DFT results

Compound, Symmetry, Case, Theory, Remark, net magnetization [μB per atom]
TiNbCu4Al2, #123, (001) plane strained biaxially by +2%, DFT (PBEsol), doubtful, 0.09
CoPt4, #139, -, DFT (PBEsol), -, 0.55
CoAl2SO8, #65, (001) plane strained biaxially by +1.6%, DFT-LDA, -, 0.08
ErAgTe2, #113, pressurized to 1 GPa, HSE06 hybrid DFT, -, 0.75
TaRhCoZn, F-43m, "+3.6% biaxial strain in the (110) plane, other dimensions held", r2SCAN meta-GGA, -, 0.26
Mg2Mn2S3Te, #8, uud spin arrangement, LDA+U, -, 0.42
RbFeO6I, #149, pressurized to 5 GPa, BLYP, -, 0.22
Co2Pt7, #162, -, r2SCAN meta-GGA, -, 0.78